Formula	Space group	Theory	Result
U2V2O11 (uranyl divanadate)	P21/c, #14	r2SCAN	bulk modulus K 41 GPa
K2Np3O14Te2	P-1, #2	r2SCAN	cell volume per atom 16.9 Å^3/atom
Mn23Th6	Fm-3m, #225	r2SCAN	elastic constant C11 137 GPa; elastic constant C12 33.7 GPa; elastic constant C44 52.7 GPa
Br6InTiV	C2, #5	r2SCAN+U+rVV10	m* of holes at 12° from the normal to (001) 1.5 m_e; hole effective mass along the b axis 2.4 m_e; hole effective mass mh* at 12° from [100] 5.5 m_e